Computed values

SiSn in Cm, +1.5% shear strain between [100] and [010]
functional: PET-OMAD-S (machine-learned potential)
E_strained − E_unstrained: 0.556 meV per atom
shear stress component: 0.424 GPa

L12 Ni₃Pt in Pm-3m, no. 221
functional: r2SCAN
mean atomic volume: 11.9 Å^3/atom

Cr₄TiC₅ in R-3m, no. 166
functional: MS2
mean density of states in a window of roughly ±0.2 eV centred on EF: 0.387 states/eV per atom
spin polarisation near the Fermi level: 47.05 %
max. atomic spin moment ms: 2.012 Bohr magnetons

InCoLiF₆ in P321, no. 150
functional: PBE+U
max. atomic spin moment ms: 2.810 Bohr magnetons

Al₆CuRuMo in I4mm, no. 107
functional: LDA
lattice parameter a: 3.976 Å
lattice constant c: 18.65 Å
D_calc: 4.760 g/cm3
average nearest-neighbor distance: 2.490 Å

Sn₂MoS₆ in C2/m, no. 12, uniaxial [100] strain of -2%
functional: rev-vdW-DF2
distance from Sn to its farthest first-shell neighbor: 2.606 Å
average lateral strain: 0.694 %

Ga₃B₂P₃Sb₂ in R3m, no. 160, at 4 GPa
functional: PBE
lattice parameter a: 3.741 Å
lattice constant c: 47.16 Å
D_calc: 4.944 g/cm3
average nearest-neighbor distance: 2.236 Å

Sc3BN4 in Pm, at 6 GPa
functional: r2SCAN
hole conductivity effective mass (directional harmonic mean): 1.000 mₑ